Compound  Case  Method  Remark  Contribution of the assigned motion to the band [%]
(101) facet of SiO2 (α-cristobalite) terminated by NH2 at an areal density of 4.9 nm⁻²  band of the wag of NH2 bonded to Hf and Si (mixed with the rock of NH2 bonded to Si; Si-N stretch of NH2 bonded to Si; the lower in wavenumber of 2 such; one mode per cell) at the reacting site after the step N-H* + HfCl4 → N-HfCl3* + HCl, in-plane cell area of 1.6 nm²  r2SCAN+rVV10  one of several forms of this termination; the product may have lower forms  35